Within PET-OMat-S (machine-learned potential), TaVCrC (P-3m1) is found to have an E_form of -0.13 eV/atom.
FeCr2CSn (P4/mmm) was studied in DFT (PBE), where its E_form equals 0.04 eV/atom.